DFT results

Task: estimate the r2SCAN+rVV10 result for K3LaCe2Se6 [C2/m].
Answer: formation energy -2.0 eV/atom

Q: What does r²SCAN give for CaRh4P3 [P4/mmm, #123]?
A: The mean Bader charge (Ca) is 1.40 e, the mean Bader charge (Rh) is -0.18 e and the mean Bader charge (P) is -0.23 e.

Task: estimate the r²SCAN result for Hf2Ge [P-62m, #189].
Answer: absorption of a small sphere in water (400 to 700 nm) 16 μm²/μm³ and absorption of a small sphere in water (700 to 1350 nm) 3.7 μm²/μm³

Task: estimate the r²SCAN result for MgPd4Zn2Ga [P4/mmm] (remark: metallic, and in good metals electrons carry most of the heat).
Answer: electronic thermal conductivity by Wiedemann Franz at 300 K 120 W/(m K), bulk over shear modulus 3.23, longitudinal sound speed 4.65 km/s, transverse sound speed 2.18 km/s, mean sound speed 2.45 km/s, Debye temperature 300 K and minimum lattice thermal conductivity 0.85 W/(m K)

Task: estimate the r²SCAN result for Ca6Pd5Sn [Immm, #71].
Answer: plasma frequency 3.38 eV, rms Fermi velocity 4.78 ×10⁵ m/s, resistivity times mean free path 22.6 ×10⁻¹⁶ Ω m², lowest plasma frequency 3.01 eV, highest plasma frequency 3.94 eV and resistivity times mean free path along best axis 20.3 ×10⁻¹⁶ Ω m²

Q: What does r²SCAN give for NiCuZnAl [F-43m, #216]?
A: The colour CIELAB (L*) is 66, the colour CIELAB (a*) is 25, the colour CIELAB (b*) is -13 and the colour CIELAB (C*) is 28.

Task: estimate the r²SCAN result for Sc3Au2Zn [P4/mmm, #123].
Answer: formation energy -0.7 eV/atom

Task: estimate the r2SCAN+U+rVV10 result for GdBiCuO4 [I4mm, #107].
Answer: mean Bader basin volume (Gd) 13.7 Å³, mean Bader basin volume (Bi) 18.0 Å³, mean Bader basin volume (Cu) 11.7 Å³ and mean Bader basin volume (O) 12.5 Å³

Q: What does r²SCAN give for RbAg2Ca2F7 [C2/m]?
A: The field gradient Vzz (Ca) is -1.64 ×10²¹ V/m², the field gradient's asymmetry (Ca) is 0.99, the quadrupole coupling size (Ca) is 1.62 MHz and the highest NQR line (Ca) is 0.310 MHz.

Task: estimate the r2SCAN+rVV10 result for CdZnTeSe [I212121, #24].
Answer: bulk over shear modulus 2.73, longitudinal sound speed 3.73 km/s, transverse sound speed 1.85 km/s, mean sound speed 2.07 km/s, Debye temperature 203 K and minimum lattice thermal conductivity 0.45 W/(m K)

Task: estimate the r²SCAN result for ScW4Mo5 [P4/mmm, #123].
Answer: formation energy 0.0 eV/atom

Q: What does r²SCAN give for Nb2RhAu [P4/mmm, #123]?
A: The absorption of a small sphere in water (400 to 700 nm) is 13 μm²/μm³ and the absorption of a small sphere in water (700 to 1350 nm) is 3.7 μm²/μm³.

Q: What does r²SCAN give for Hf2Cr4Si5 [Ibam, #72]?
A: The electrons per atom (filled shells, Hf 5d) is 3.3, the band centre from the Fermi level (filled shells, Hf 5d) is -3.20 eV, the electrons per atom (filled shells, Cr 3d) is 5.3, the band centre from the Fermi level (filled shells, Cr 3d) is -2.28 eV, the electrons per atom (filled shells, Si 3p) is 2.9 and the band centre from the Fermi level (filled shells, Si 3p) is -4.24 eV.

Task: estimate the r²SCAN result for La8Zn2Ga [C2/m] (remark: metallic, and in good metals electrons carry most of the heat).
Answer: bulk over shear modulus 2.91, longitudinal sound speed 2.82 km/s, transverse sound speed 1.37 km/s, mean sound speed 1.54 km/s, Debye temperature 146 K and minimum lattice thermal conductivity 0.31 W/(m K)

Q: What does r²SCAN give for BiPdIrO6 [P42nm, #102]?
A: The mean Bader charge (Bi) is 2.36 e, the mean Bader charge (Pd) is 1.41 e, the mean Bader charge (Ir) is 1.97 e and the mean Bader charge (O) is -0.96 e.

Task: estimate the r²SCAN result for HfTaNb4 [C2/m, #12].
Answer: calculated band gap 0.0 eV